With DFT (PBE), we obtain for a S substitutional on Se (S_Se) in a sheet of Sb2SeTe2 (1 in 7) a lattice constant a of 4.227 Å, a thickness between the outermost atoms of 7.296 Å, an avg. dopant–NN distance (3 neighbors) of 2.706 Å and a relative variation of the area per atom of -0.320 %.
Calculations on Ga3P2As in P1 with DFT (PBEsol) yield a lattice constant a of 3.886 Å, a b of 6.399 Å and a c-axis lattice parameter of 10.27 Å.
With DFT (PBE), we obtain for a Cd substitutional on Zn (Cd_Zn) (4-fold site) in LaZn2AlAs in P4/nmm (25% Cd) a lattice constant a of 4.607 Å, a c-axis lattice parameter of 10.13 Å, an avg. dopant–NN distance (4 neighbors) of 2.690 Å and a lattice volume change on a per-atom basis of 3.948 %.
Calculations on titania (TiO2) in P3221 with DFT (r2SCAN) yield a lattice constant a of 5.720 Å, a c-axis lattice parameter of 6.284 Å, a D_calc of 2.234 g/cc, a ⟨d_NN⟩ of 1.812 Å and an average nearest-neighbor distance around Ti (CN = 4) of 1.812 Å. Measurements on TiO2 (tetragonal 4/mmm) find a density of 4250 kg/m³ (single crystal).
Calculations on a H substitutional on O (H_O) in tungsten(VI) oxide (WO3) in Pm-3m (1 in 24) with DFT (PBEsol) yield a lattice constant a of 3.802 Å, an avg. dopant–NN distance (2 neighbors) of 1.928 Å and a lattice volume change on a per-atom basis of -0.421 %.
Calculations on TiVO4 in Cmmm with DFT (PBEsol) yield a lattice constant a of 6.441 Å, a b of 6.502 Å, a c-axis lattice parameter of 2.877 Å, a D_calc of 4.488 g/cc, a ⟨d_NN⟩ of 1.920 Å and a minimum interatomic distance of 1.911 Å.
Calculations on ordered Sc0.6Ga0.4N in I4/mmm with DFT (PBEsol) yield a lattice constant a of 3.132 Å, a c-axis lattice parameter of 21.46 Å, a D_calc of 5.432 g/cc, a ⟨d_NN⟩ of 2.091 Å and an average nearest-neighbor distance around Ga (CN = 6) of 2.161 Å.
Calculations on ordered Sc0.8In0.2N in I4/mmm with DFT (PBE) yield a lattice constant a of 3.218 Å and a c-axis lattice parameter of 22.90 Å.
With rev-vdW-DF2, we obtain for CoO8I2 in R-3 a lattice constant a of 5.153 Å, a c-axis lattice parameter of 20.68 Å, a D_calc of 4.616 g/cc, a ⟨d_NN⟩ of 1.827 Å and an average interlayer distance d of 6.895 Å.
With DFT (r2SCAN), we obtain for Sn substituting for Ga in Ag2InGaTe4 in I-4 (1 in 5) a lattice constant a of 6.458 Å, a c-axis lattice parameter of 12.64 Å, an avg. dopant–NN distance (4 neighbors) of 2.905 Å and a lattice volume change on a per-atom basis of 1.789 %.
With DFT (PBE), we obtain for W2Ag in Fmmm a lattice constant a of 3.198 Å, a b of 4.426 Å, a c-axis lattice parameter of 14.09 Å, a D_calc of 15.83 g/cc, a ⟨d_NN⟩ of 2.725 Å and a minimum interatomic distance of 2.722 Å.
Calculations on an Al substitutional on Si (Al_Si) (site 1 of 2) in 4H-silicon carbide in P63mc (1 in 16) with DFT (r2SCAN) yield a lattice constant a of 3.083 Å, a c-axis lattice parameter of 10.14 Å, an avg. dopant–NN distance (4 neighbors) of 1.973 Å and a lattice volume change on a per-atom basis of 1.027 %.
With DFT (PBEsol), we obtain for a N substitutional on O (N_O) (3-fold site) in LaSc2RuO6 in R3 (1 in 24) a lattice constant a of 5.447 Å, a c-axis lattice parameter of 14.45 Å, an avg. dopant–NN distance (3 neighbors) of 2.063 Å and a lattice volume change on a per-atom basis of 0.134 %.
With PBE+D3(BJ), we obtain for an As substitutional on S (As_S) (next to 1 Hf and 2 Zr) in ordered Hf0.5Zr0.5S2 in P2/m (under +2% of biaxial strain in the (100) plane ({0001} on the underlying hexagonal axes), 1 in 16) a lattice constant a of 5.622 Å, a b of 3.694 Å, a c-axis lattice parameter of 6.395 Å, an avg. dopant–NN distance (3 neighbors) of 2.689 Å and a lattice volume change on a per-atom basis of -1.325 %.
Calculations on a Ba-for-Th substitution in ThCN in C2/m, no. 12 (1 out of 8) with DFT (r2SCAN) yield a lattice constant a of 6.960 Å, a b of 4.019 Å, a c-axis lattice parameter of 7.515 Å, an avg. dopant–NN distance (4 neighbors) of 2.707 Å and a lattice volume change on a per-atom basis of 3.661 %.
With PBE+D3(BJ), we obtain for Cd2Hg2Cl3I5 in Pmm2 a lattice constant a of 4.310 Å, a b of 4.390 Å and a c-axis lattice parameter of 22.44 Å.